First-principles data

formula  space group  system  method  result
Mg11Zn4ScS16  I4/mmm  -  r2SCAN  incompressibility 83 GPa
YSc7V7O28(NO4)  Fmm2  -  HSE06  density ρ 3.83 g/cm³; formation energy with respect to competing phases 51 meV per atom
Ba16Ga6O  C2  (101) surface  RPBE  RPBE E_ads(N2, molecular) -0.82 eV
Mo6NiZn3N2  P2_1  compare: mixture  RPBE  volume calculated with the RPBE functional 13.15 A^3/atom; RPBE enthalpy of formation ΔHf at 0 K -0.129 eV per atom
U3Rh4P4  Immm  He_i  r2SCAN  single-atom helium binding energy in the host -2.84 eV; effective volume of one added helium atom 7.2 Å^3; change in the cell's net magnetic moment due to a single helium interstitial 0.89 μ_B
Sr2CoTaO6  P6_3/mmc  -  HSE06  theoretical band-gap energy 4.40 eV
Ag2AuIn3O6  C2/m  (100) surface plane  r²SCAN+rVV10  γ_surf 0.98 J m⁻²
Cs2PdTe2  C2/m  -  HSEsol  theoretical lowest direct bandgap 2.04 eV; theoretical electronic band gap Eg with SOC included 1.15 eV; density ρ 5.65 g/cm³; formation energy with respect to competing phases -22 meV per atom